{"compound": "orthorhombic Ta3N5", "system": "substitutional B impurity at the N site (BN), at the 4c position, 4 × Ta at ⟨d⟩ = 2.14 Å", "method": "DD-RSH-CAM", "minimum B–N interatomic distance in charge state +4 [Å]": 1.47, "boron displacement from the lattice site in the +4 charge state [Å]": 3.19}